Relaxed structures from a DFT study of Sc on Hf's site next to Ta on Hf's site in HfZrO4 (Pc)

They can include metastable forms and reference structures, such as a clean host or a free molecule. Learned potentials proposed many of the starting structures, and made any amorphous part.

A periodic cell (Hf22O96ScTaZr24, charge +1, net moment 1 μB), relaxed in HSE06:
144
Lattice="-5.2703 -10.0914 5.0721 -5.2277 5.0457 -10.1443 5.2845 -5.0457 -10.1443" pbc="T T T"
Zr -0.096 -1.179 -17.769
O -1.338 -4.846 -16.455
O -1.371 0.116 -16.469
O -0.639 -2.302 -15.888
Hf -2.403 -6.212 -15.213
Ta 0.239 -3.881 -15.222
Hf -2.44 -1.179 -15.191
O -3.754 -5.213 -13.958
O -1.096 -4.824 -14
O -1.165 0.174 -13.95
O -3.796 -0.185 -13.949
O 0.702 -2.877 -13.502
O -4.507 -7.908 -13.414
O -1.875 -7.206 -13.425
O -4.527 -2.867 -13.408
O -1.908 -2.161 -13.392
Zr -2.752 -8.9 -12.671
Zr -5.383 -6.237 -12.675
Zr -0.092 -6.227 -12.69
Zr 2.516 -3.866 -12.682
Zr -2.755 -3.845 -12.661
Zr -0.123 -1.179 -12.677
Zr -2.756 1.181 -12.677
O -4.013 -10.298 -11.397
O -1.387 -9.902 -11.397
O -4.015 -5.235 -11.414
O 1.256 -5.227 -11.41
O -1.376 -4.87 -11.435
O 3.871 -4.855 -11.391
O -4.007 -0.19 -11.4
O -1.374 0.186 -11.41
O -3.327 -7.911 -10.877
O -5.965 -7.262 -10.886
O -0.687 -7.237 -10.882
O -3.326 -2.869 -10.859
O 1.917 -2.836 -10.907
O -5.952 -2.19 -10.857
O -0.7 -2.2 -10.894
O -3.32 2.181 -10.868
Hf -2.418 -6.236 -10.171
Hf -2.424 -1.175 -10.152
Hf -2.426 -11.256 -10.125
Hf -5.061 -8.925 -10.138
Hf 0.199 -8.917 -10.143
Hf 2.833 -6.22 -10.133
Hf -5.068 -3.881 -10.147
Hf 0.212 -3.863 -10.147
Hf -5.054 1.174 -10.136
O -3.81 -10.267 -8.871
O -1.183 -9.91 -8.876
O -3.808 -5.244 -8.902
O 1.454 -5.222 -8.876
O -6.432 -4.868 -8.864
O -1.182 -4.871 -8.899
O 4.088 -4.861 -8.871
O -3.805 -0.196 -8.862
O -6.441 0.19 -8.872
O -1.188 0.168 -8.881
O -1.907 -7.221 -8.35
O -1.899 -2.199 -8.372
O -1.922 -12.254 -8.319
O -4.54 -7.913 -8.345
O 0.723 -7.91 -8.334
O -7.16 -7.226 -8.332
O 3.356 -7.215 -8.309
O -4.519 -2.876 -8.324
O 0.728 -2.866 -8.349
O -7.155 -2.168 -8.321
O -4.525 2.179 -8.335
Zr -2.749 -3.902 -7.695
Zr -0.136 -11.272 -7.601
Zr -2.768 -8.902 -7.6
Zr 2.487 -8.905 -7.604
Zr -5.396 -6.237 -7.591
Zr -0.139 -6.235 -7.603
Zr -8.026 -3.865 -7.603
Zr 2.487 -3.865 -7.591
Zr -5.392 -1.176 -7.628
Zr -0.16 -1.191 -7.583
Zr -2.754 1.168 -7.592
O -4.025 -10.27 -6.332
O 1.245 -10.274 -6.332
O -1.393 -9.898 -6.326
O -9.28 -5.222 -6.323
O -4.029 -5.185 -6.339
O 1.209 -5.224 -6.328
O -6.665 -4.869 -6.313
O -1.438 -4.842 -6.337
O -4.099 -0.093 -6.323
O -1.364 0.227 -6.336
O -0.698 -12.276 -5.792
O -3.349 -7.886 -5.807
O 1.926 -7.898 -5.796
O -5.964 -7.228 -5.778
O -0.708 -7.228 -5.797
O 1.913 -2.86 -5.791
O -8.557 -2.85 -5.786
O -3.369 -2.769 -5.825
O -5.867 -2.2 -5.801
O -0.756 -2.217 -5.816
O -3.362 2.154 -5.727
Hf 0.188 -13.955 -5.069
Hf -2.442 -11.264 -5.07
Hf -5.07 -8.922 -5.063
Hf 0.188 -8.915 -5.067
Hf -7.715 -6.238 -5.06
Hf -2.446 -6.222 -5.066
Hf 0.168 -3.856 -5.067
Hf -5.126 -3.934 -5.032
Sc -2.354 -1.068 -4.989
O -3.816 -10.264 -3.806
O -1.179 -9.92 -3.801
O -9.082 -5.226 -3.794
O -3.825 -5.219 -3.814
O -6.465 -4.882 -3.784
O -1.198 -4.866 -3.806
O -3.84 -0.128 -3.828
O -1.174 0.214 -3.773
O -1.922 -12.28 -3.275
O -4.555 -7.917 -3.258
O -1.926 -7.227 -3.267
O -4.55 -2.879 -3.263
O 0.71 -2.868 -3.266
O -7.19 -7.229 -3.24
O -1.911 -2.17 -3.22
Zr -2.782 -8.915 -2.527
Zr -5.41 -6.246 -2.504
Zr -0.162 -6.227 -2.527
Zr -2.775 -3.845 -2.522
Zr -0.159 -1.187 -2.519
O -4.031 -10.292 -1.254
O -1.408 -9.913 -1.251
O -4.039 -5.231 -1.257
O -1.408 -4.861 -1.254
O -3.354 -7.9 -0.724
O -5.989 -7.225 -0.702
O -3.345 -2.857 -0.707
O -0.709 -2.181 -0.692
Hf -2.46 -11.27 0.008
Hf -5.08 -8.922 0.001
Hf -2.462 -6.218 0.005
O -3.835 -10.272 1.271
O -3.837 -5.22 1.269
O -4.554 -7.905 1.814

A periodic cell (Hf22O96ScTaZr24), relaxed in HSE06:
144
Lattice="-5.2703 -10.0914 5.0721 -5.2277 5.0457 -10.1443 5.2845 -5.0457 -10.1443" pbc="T T T"
Zr -0.088 -1.176 -17.769
O -1.358 0.121 -16.471
O -1.358 -4.822 -16.445
O -0.636 -2.289 -15.885
Hf -2.418 -6.219 -15.22
Ta 0.227 -3.884 -15.224
Hf -2.433 -1.177 -15.193
O -1.112 -4.815 -13.995
O -3.772 -5.211 -13.946
O -3.785 -0.186 -13.944
O -1.156 0.174 -13.95
O 0.703 -2.886 -13.498
O -4.509 -7.91 -13.413
O -1.89 -7.189 -13.41
O -4.528 -2.863 -13.411
O -1.905 -2.162 -13.392
Zr -2.741 -8.895 -12.676
Zr -5.379 -6.231 -12.676
Zr -0.105 -6.219 -12.691
Zr 2.514 -3.89 -12.708
Zr -2.759 -3.845 -12.663
Zr -0.122 -1.184 -12.677
Zr -2.753 1.189 -12.671
O -4.004 -10.294 -11.4
O -1.381 -9.901 -11.401
O -4.01 -5.234 -11.402
O 1.258 -5.233 -11.418
O -1.377 -4.862 -11.429
O 3.872 -4.857 -11.396
O -4.011 -0.183 -11.394
O -1.376 0.18 -11.411
O -3.315 -7.906 -10.868
O -5.953 -7.255 -10.882
O -0.685 -7.23 -10.877
O -3.33 -2.853 -10.876
O 1.921 -2.843 -10.916
O -5.959 -2.195 -10.865
O -0.696 -2.199 -10.887
O -3.315 2.189 -10.864
Hf -2.42 -11.261 -10.131
Hf -5.049 -8.92 -10.138
Hf 0.2 -8.911 -10.141
Hf -2.42 -6.214 -10.143
Hf 2.837 -6.224 -10.137
Hf -5.057 -3.876 -10.14
Hf 0.211 -3.868 -10.144
Hf -2.425 -1.173 -10.146
Hf -5.049 1.177 -10.126
O -3.806 -10.272 -8.872
O -1.18 -9.918 -8.878
O -3.802 -5.219 -8.873
O 1.462 -5.224 -8.88
O -6.438 -4.868 -8.878
O -1.165 -4.875 -8.89
O 4.089 -4.864 -8.872
O -3.795 -0.188 -8.856
O -6.434 0.18 -8.864
O -1.183 0.179 -8.883
O -4.546 -2.862 -8.352
O 0.739 -2.866 -8.353
O -1.899 -2.19 -8.368
O -1.921 -12.266 -8.329
O -4.535 -7.913 -8.342
O 0.723 -7.913 -8.333
O -7.159 -7.225 -8.337
O -1.904 -7.229 -8.346
O 3.359 -7.216 -8.309
O -7.173 -2.169 -8.326
O -4.525 2.185 -8.331
Zr -0.139 -11.281 -7.601
Zr -2.766 -8.905 -7.598
Zr 2.485 -8.904 -7.605
Zr -5.39 -6.225 -7.6
Zr -0.142 -6.225 -7.604
Zr -8.03 -3.868 -7.606
Zr 2.494 -3.867 -7.594
Zr -2.773 -3.839 -7.579
Zr -5.4 -1.19 -7.6
Zr -0.158 -1.191 -7.585
Zr -2.749 1.169 -7.583
O -4.03 -10.274 -6.333
O 1.237 -10.274 -6.332
O -1.399 -9.911 -6.33
O -9.276 -5.226 -6.328
O -4.026 -5.24 -6.326
O 1.227 -5.231 -6.33
O -6.649 -4.856 -6.333
O -1.402 -4.875 -6.335
O -4.131 -0.069 -6.334
O -1.392 0.19 -6.338
O -0.705 -12.278 -5.791
O -3.337 -7.903 -5.797
O 1.926 -7.897 -5.792
O -5.965 -7.235 -5.789
O -0.709 -7.243 -5.798
O 1.939 -2.873 -5.79
O -8.593 -2.85 -5.796
O -3.367 -2.84 -5.833
O -5.975 -2.174 -5.795
O -0.695 -2.219 -5.826
O -3.368 2.16 -5.726
Hf 0.187 -13.959 -5.074
Hf -2.449 -11.273 -5.072
Hf -5.07 -8.918 -5.065
Hf 0.184 -8.917 -5.067
Hf -7.693 -6.217 -5.067
Hf -2.445 -6.222 -5.066
Hf -5.05 -3.855 -5.076
Hf 0.178 -3.864 -5.071
Sc -2.407 -1.212 -5.028
O -3.816 -10.265 -3.806
O -1.184 -9.918 -3.804
O -9.078 -5.222 -3.799
O -3.82 -5.22 -3.805
O -6.452 -4.857 -3.802
O -1.189 -4.87 -3.802
O -3.855 -0.146 -3.847
O -1.187 0.19 -3.782
O -1.917 -12.28 -3.274
O -4.554 -7.911 -3.264
O -1.925 -7.225 -3.261
O -4.547 -2.864 -3.262
O 0.713 -2.871 -3.266
O -7.189 -7.219 -3.248
O -1.907 -2.184 -3.208
Zr -2.786 -8.91 -2.525
Zr -5.412 -6.224 -2.53
Zr -0.159 -6.228 -2.521
Zr -2.774 -3.858 -2.525
Zr -0.163 -1.186 -2.531
O -4.034 -10.287 -1.258
O -1.41 -9.917 -1.26
O -4.044 -5.232 -1.255
O -1.41 -4.862 -1.25
O -3.362 -7.905 -0.72
O -5.999 -7.24 -0.722
O -3.342 -2.862 -0.703
O -0.706 -2.18 -0.688
Hf -2.459 -11.27 0.003
Hf -5.108 -8.938 -0.002
Hf -2.465 -6.226 0.005
O -3.838 -10.277 1.266
O -3.837 -5.224 1.27
O -4.57 -7.915 1.807

A periodic cell (Hf22O96ScTaZr24, charge -1, net moment 1 μB), relaxed in HSE06:
144
Lattice="-5.2703 -10.0914 5.0721 -5.2277 5.0457 -10.1443 5.2845 -5.0457 -10.1443" pbc="T T T"
Zr -0.119 -1.207 -17.721
O -1.416 -4.954 -16.497
O -1.37 0.201 -16.471
O -0.703 -2.19 -15.965
Ta -2.38 -6.211 -15.192
Sc 0.227 -3.854 -15.185
Hf -2.395 -1.189 -15.216
O -3.795 -0.179 -13.954
O -1.16 0.182 -13.951
O -3.81 -5.273 -13.937
O -1.21 -4.839 -13.936
O -1.914 -7.196 -13.461
O -4.53 -7.928 -13.389
O -4.518 -2.879 -13.417
O 0.749 -2.859 -13.36
O -1.903 -2.161 -13.395
Zr -2.755 -8.909 -12.673
Zr -5.379 -6.228 -12.672
Zr -0.124 -6.191 -12.708
Zr -2.747 -3.88 -12.699
Zr 2.487 -3.861 -12.681
Zr -0.122 -1.194 -12.675
Zr -2.752 1.177 -12.682
O -4.012 -10.26 -11.408
O -1.39 -9.912 -11.403
O -4.005 -5.224 -11.4
O 1.242 -5.232 -11.4
O -1.375 -4.855 -11.4
O 3.875 -4.858 -11.403
O -4.009 -0.184 -11.413
O -1.384 0.19 -11.401
O -3.321 -7.892 -10.873
O -5.946 -7.228 -10.854
O -0.702 -7.242 -10.896
O -3.314 -2.856 -10.863
O -5.942 -2.188 -10.878
O -3.322 2.194 -10.881
O 1.945 -2.866 -10.84
O -0.684 -2.18 -10.849
Hf -2.433 -11.281 -10.142
Hf -5.056 -8.914 -10.142
Hf 0.197 -8.909 -10.143
Hf -2.419 -6.216 -10.144
Hf 2.833 -6.218 -10.141
Hf -5.048 -3.863 -10.136
Hf 0.203 -3.869 -10.138
Hf -2.427 -1.174 -10.141
Hf -5.054 1.174 -10.15
O -3.802 -10.267 -8.88
O -1.17 -9.91 -8.873
O -3.799 -5.226 -8.874
O 1.452 -5.226 -8.875
O -6.426 -4.871 -8.875
O -1.172 -4.87 -8.873
O 4.082 -4.873 -8.873
O -3.809 -0.175 -8.888
O -6.427 0.186 -8.878
O -1.175 0.175 -8.874
O -7.155 -2.19 -8.368
O -4.531 2.187 -8.365
O -1.902 -12.268 -8.335
O -4.532 -7.915 -8.335
O 0.717 -7.914 -8.34
O -7.163 -7.225 -8.335
O -1.905 -7.227 -8.343
O 3.342 -7.231 -8.346
O -4.535 -2.873 -8.327
O 0.717 -2.872 -8.326
O -1.911 -2.177 -8.332
Zr -0.13 -11.275 -7.599
Zr -2.762 -8.913 -7.605
Zr 2.498 -8.921 -7.586
Zr -5.394 -6.231 -7.602
Zr -0.133 -6.234 -7.598
Zr -2.769 -3.86 -7.597
Zr 2.491 -3.865 -7.602
Zr -8.016 -3.841 -7.587
Zr -5.388 -1.167 -7.586
Zr -0.142 -1.182 -7.598
Zr -2.788 1.184 -7.581
O -4.019 -10.279 -6.331
O 1.234 -10.285 -6.319
O -1.393 -9.908 -6.331
O -9.283 -5.217 -6.324
O -4.024 -5.235 -6.329
O 1.233 -5.228 -6.333
O -6.653 -4.874 -6.329
O -1.397 -4.867 -6.331
O -4 -0.206 -6.343
O -1.384 0.192 -6.33
O -0.709 -12.279 -5.787
O -3.333 -7.905 -5.795
O 1.91 -7.903 -5.797
O -5.959 -7.238 -5.792
O -0.709 -7.244 -5.795
O -3.338 -2.864 -5.784
O 1.921 -2.851 -5.791
O -8.595 -2.818 -5.813
O -5.988 -2.21 -5.803
O -0.716 -2.189 -5.796
O -3.33 2.212 -5.823
Hf 0.192 -13.954 -5.06
Hf -2.44 -11.269 -5.067
Hf -5.073 -8.922 -5.068
Hf 0.193 -8.931 -5.072
Hf -7.7 -6.227 -5.064
Hf -2.441 -6.224 -5.068
Hf -5.074 -3.873 -5.067
Hf 0.186 -3.866 -5.07
Hf -2.463 -1.156 -5.076
O -3.82 -10.273 -3.802
O -1.196 -9.91 -3.802
O -9.061 -5.215 -3.803
O -3.82 -5.227 -3.802
O -6.448 -4.86 -3.799
O -1.191 -4.867 -3.808
O -3.824 -0.194 -3.789
O -1.196 0.182 -3.808
O -1.923 -12.267 -3.258
O -4.546 -7.915 -3.267
O -7.171 -7.226 -3.268
O -1.92 -7.223 -3.266
O -4.566 -2.866 -3.266
O 0.705 -2.864 -3.269
O -1.925 -2.176 -3.264
Zr -2.779 -8.91 -2.531
Zr -5.411 -6.232 -2.528
Zr -0.147 -6.231 -2.54
Zr -2.787 -3.853 -2.531
Zr -0.156 -1.175 -2.531
O -4.033 -10.276 -1.257
O -1.408 -9.903 -1.257
O -4.043 -5.224 -1.257
O -1.41 -4.861 -1.266
O -3.348 -7.897 -0.732
O -5.966 -7.232 -0.72
O -3.349 -2.855 -0.723
O -0.723 -2.19 -0.732
Hf -2.453 -11.261 0.01
Hf -5.081 -8.916 0.004
Hf -2.451 -6.219 0.002
O -3.831 -10.265 1.275
O -3.826 -5.225 1.272
O -4.563 -7.909 1.798

A periodic cell (Hf22O96ScTaZr24, charge +1, net moment 1 μB), relaxed in DD-r2SCAN (20.5% exact exchange):
144
Lattice="-5.2573 -10.0683 5.0593 -5.2122 5.0342 -10.1186 5.2723 -5.0342 -10.1186" pbc="T T T"
Zr -0.091 -1.175 -17.723
O -1.317 -4.826 -16.411
O -1.354 0.122 -16.425
O -0.631 -2.29 -15.833
Hf -2.391 -6.198 -15.175
Ta 0.242 -3.875 -15.183
Hf -2.429 -1.173 -15.153
O -1.1 -4.804 -13.964
O -3.75 -5.208 -13.924
O -3.79 -0.19 -13.916
O -1.166 0.182 -13.916
O 0.697 -2.879 -13.456
O -4.501 -7.901 -13.368
O -1.875 -7.178 -13.378
O -4.518 -2.871 -13.362
O -1.907 -2.144 -13.347
Zr -0.088 -6.21 -12.657
Zr -2.742 -8.88 -12.638
Zr -5.363 -6.218 -12.644
Zr 2.513 -3.855 -12.649
Zr -2.742 -3.838 -12.63
Zr -0.117 -1.173 -12.644
Zr -2.743 1.177 -12.645
O -3.99 -10.277 -11.367
O -1.371 -9.874 -11.368
O -3.991 -5.225 -11.384
O 1.265 -5.218 -11.38
O -1.36 -4.854 -11.404
O 3.872 -4.838 -11.361
O -3.985 -0.193 -11.37
O -1.359 0.191 -11.379
O 1.919 -2.832 -10.865
O -0.691 -2.19 -10.853
O -3.311 -7.897 -10.835
O -5.941 -7.238 -10.845
O -0.678 -7.216 -10.841
O -3.309 -2.867 -10.815
O -5.928 -2.179 -10.815
O -3.304 2.171 -10.826
Hf -2.417 -11.228 -10.099
Hf -5.045 -8.906 -10.112
Hf 0.201 -8.898 -10.117
Hf -2.409 -6.219 -10.144
Hf 2.828 -6.202 -10.107
Hf -5.051 -3.872 -10.121
Hf 0.214 -3.856 -10.121
Hf -2.414 -1.169 -10.126
Hf -5.039 1.17 -10.11
O -3.805 -10.25 -8.852
O -1.185 -9.878 -8.856
O -3.803 -5.24 -8.881
O 1.445 -5.216 -8.855
O -1.182 -4.853 -8.88
O -6.429 0.197 -8.851
O -1.19 0.177 -8.861
O -6.419 -4.847 -8.844
O 4.072 -4.841 -8.85
O -3.8 -0.202 -8.843
O -1.922 -12.212 -8.287
O -4.533 -7.905 -8.312
O 0.716 -7.902 -8.3
O -7.146 -7.196 -8.299
O -1.907 -7.191 -8.317
O 3.341 -7.187 -8.278
O -4.512 -2.879 -8.288
O 0.722 -2.87 -8.316
O -7.143 -2.15 -8.288
O -1.899 -2.182 -8.338
O -4.518 2.163 -8.302
Zr -2.737 -3.895 -7.679
Zr -0.132 -11.242 -7.581
Zr -2.757 -8.882 -7.581
Zr 2.485 -8.885 -7.584
Zr -5.378 -6.22 -7.572
Zr -0.134 -6.217 -7.582
Zr -8.002 -3.857 -7.583
Zr 2.485 -3.856 -7.572
Zr -5.376 -1.172 -7.606
Zr -0.154 -1.186 -7.563
Zr -2.743 1.164 -7.575
O 1.255 -10.253 -6.315
O -4.003 -10.248 -6.315
O -1.378 -9.869 -6.309
O -9.246 -5.214 -6.306
O -4.008 -5.171 -6.321
O 1.217 -5.213 -6.311
O -6.639 -4.854 -6.297
O -1.424 -4.823 -6.32
O -4.071 -0.104 -6.302
O -1.347 0.236 -6.321
O -0.692 -12.242 -5.764
O -3.334 -7.869 -5.779
O 1.927 -7.883 -5.768
O -0.7 -7.204 -5.767
O 1.917 -2.857 -5.762
O -8.532 -2.848 -5.756
O -3.348 -2.769 -5.796
O -5.853 -2.187 -5.77
O -0.741 -2.2 -5.785
O -5.942 -7.205 -5.748
O -3.35 2.145 -5.7
Hf 0.188 -13.925 -5.056
Hf -2.434 -11.234 -5.057
Hf 0.19 -8.895 -5.054
Hf -2.439 -6.203 -5.053
Hf 0.17 -3.845 -5.054
Hf -5.055 -8.902 -5.05
Hf -7.694 -6.221 -5.047
Hf -5.116 -3.924 -5.02
Sc -2.345 -1.054 -4.979
O -3.812 -10.248 -3.798
O -1.183 -9.886 -3.794
O -9.064 -5.221 -3.788
O -3.823 -5.212 -3.806
O -6.455 -4.862 -3.778
O -1.201 -4.843 -3.798
O -3.837 -0.132 -3.819
O -1.176 0.225 -3.766
O -1.922 -12.238 -3.256
O -4.548 -7.909 -3.238
O -7.177 -7.199 -3.22
O -1.927 -7.196 -3.247
O -4.545 -2.882 -3.246
O 0.701 -2.872 -3.245
O -1.915 -2.151 -3.201
Zr -2.771 -8.895 -2.521
Zr -5.392 -6.229 -2.498
Zr -0.158 -6.209 -2.522
Zr -2.765 -3.836 -2.515
Zr -0.156 -1.181 -2.514
O -4.007 -10.269 -1.251
O -4.018 -5.221 -1.253
O -1.393 -9.884 -1.248
O -1.394 -4.844 -1.25
O -3.339 -7.884 -0.709
O -5.967 -7.202 -0.685
O -3.332 -2.853 -0.691
O -0.702 -2.171 -0.676
Hf -2.451 -11.241 0.009
Hf -5.064 -8.9 0.002
Hf -2.454 -6.2 0.005
O -3.831 -10.254 1.265
O -3.833 -5.214 1.263
O -4.548 -7.895 1.821

A periodic cell (Hf22O96ScTaZr24), relaxed in DD-r2SCAN (20.5% exact exchange):
144
Lattice="-5.2573 -10.0683 5.0593 -5.2122 5.0342 -10.1186 5.2723 -5.0342 -10.1186" pbc="T T T"
Zr -0.085 -1.172 -17.723
O -1.339 -4.805 -16.401
O -1.343 0.126 -16.427
O -0.63 -2.278 -15.831
Hf -2.409 -6.202 -15.18
Ta 0.229 -3.878 -15.184
Hf -2.423 -1.172 -15.154
O -1.116 -4.796 -13.959
O -3.768 -5.207 -13.913
O -3.781 -0.193 -13.91
O -1.159 0.181 -13.916
O 0.697 -2.888 -13.452
O -4.504 -7.903 -13.366
O -1.892 -7.161 -13.364
O -4.521 -2.868 -13.365
O -1.905 -2.147 -13.348
Zr -0.102 -6.205 -12.656
Zr 2.51 -3.881 -12.674
Zr -2.731 -8.876 -12.643
Zr -5.362 -6.214 -12.644
Zr -2.747 -3.839 -12.631
Zr -0.118 -1.18 -12.643
Zr -2.742 1.185 -12.638
O -3.983 -10.273 -11.37
O -1.367 -9.875 -11.371
O -3.988 -5.225 -11.372
O 1.265 -5.224 -11.386
O -1.363 -4.846 -11.396
O 3.872 -4.841 -11.365
O -3.99 -0.186 -11.364
O -1.362 0.184 -11.38
O 1.921 -2.84 -10.873
O -3.302 -7.892 -10.825
O -5.932 -7.234 -10.839
O -0.678 -7.21 -10.834
O -3.316 -2.851 -10.835
O -5.937 -2.185 -10.823
O -0.689 -2.19 -10.846
O -3.301 2.179 -10.821
Hf -2.413 -11.232 -10.104
Hf -5.035 -8.902 -10.112
Hf 0.201 -8.894 -10.114
Hf -2.412 -6.198 -10.116
Hf 2.83 -6.207 -10.111
Hf -5.042 -3.869 -10.114
Hf 0.211 -3.862 -10.116
Hf -2.417 -1.168 -10.119
Hf -5.035 1.172 -10.099
O -3.802 -10.255 -8.851
O -1.183 -9.887 -8.857
O -3.798 -5.215 -8.853
O 1.452 -5.22 -8.858
O -1.169 -4.855 -8.868
O -6.427 -4.849 -8.857
O 4.072 -4.845 -8.85
O -1.186 0.186 -8.862
O -3.791 -0.195 -8.835
O -6.423 0.187 -8.842
O -1.922 -12.226 -8.295
O -4.529 -7.906 -8.309
O 0.715 -7.906 -8.299
O -7.147 -7.196 -8.304
O -1.905 -7.201 -8.312
O 3.343 -7.188 -8.277
O -4.54 -2.867 -8.32
O 0.731 -2.87 -8.319
O -7.16 -2.152 -8.291
O -1.9 -2.174 -8.336
O -4.519 2.168 -8.298
Zr -0.136 -11.253 -7.581
Zr -2.756 -8.886 -7.578
Zr 2.481 -8.884 -7.585
Zr -5.374 -6.209 -7.58
Zr -0.139 -6.209 -7.583
Zr -8.006 -3.86 -7.586
Zr 2.49 -3.86 -7.574
Zr -2.762 -3.833 -7.561
Zr -5.381 -1.186 -7.579
Zr -0.154 -1.186 -7.564
Zr -2.739 1.166 -7.564
O -4.009 -10.254 -6.315
O 1.244 -10.254 -6.315
O -1.385 -9.884 -6.312
O -9.242 -5.218 -6.311
O -4.005 -5.232 -6.309
O 1.234 -5.222 -6.312
O -1.389 -4.859 -6.316
O -6.622 -4.84 -6.315
O -4.106 -0.075 -6.312
O -1.378 0.196 -6.321
O -0.699 -12.245 -5.761
O -3.323 -7.889 -5.767
O 1.926 -7.883 -5.763
O -5.945 -7.213 -5.76
O -0.703 -7.221 -5.768
O 1.938 -2.87 -5.76
O -8.565 -2.847 -5.766
O -3.354 -2.839 -5.806
O -5.954 -2.165 -5.765
O -0.689 -2.208 -5.796
O -3.357 2.153 -5.698
Hf 0.186 -13.929 -5.059
Hf -2.442 -11.244 -5.058
Hf -5.056 -8.9 -5.051
Hf 0.184 -8.898 -5.053
Hf -7.673 -6.2 -5.053
Hf -2.438 -6.206 -5.052
Hf 0.178 -3.856 -5.057
Hf -5.037 -3.849 -5.062
Sc -2.405 -1.202 -5.018
O -3.814 -10.249 -3.797
O -1.189 -9.887 -3.796
O -9.061 -5.217 -3.792
O -3.818 -5.215 -3.797
O -1.194 -4.851 -3.793
O -6.442 -4.839 -3.794
O -3.853 -0.151 -3.836
O -1.191 0.198 -3.775
O -1.919 -12.24 -3.254
O -4.549 -7.903 -3.243
O -7.177 -7.191 -3.228
O -1.927 -7.197 -3.241
O -4.543 -2.869 -3.242
O 0.703 -2.875 -3.245
O -1.913 -2.165 -3.186
Zr -2.777 -8.891 -2.518
Zr -5.395 -6.207 -2.523
Zr -0.156 -6.211 -2.514
Zr -2.765 -3.85 -2.518
Zr -0.161 -1.181 -2.525
O -4.014 -10.266 -1.253
O -1.397 -9.889 -1.255
O -4.024 -5.223 -1.25
O -1.397 -4.846 -1.244
O -3.349 -7.89 -0.704
O -5.979 -7.219 -0.705
O -3.33 -2.859 -0.686
O -0.7 -2.17 -0.671
Hf -2.453 -11.242 0.004
Hf -5.094 -8.919 -0.001
Hf -2.458 -6.209 0.007
O -3.836 -10.26 1.261
O -3.835 -5.219 1.265
O -4.565 -7.907 1.815
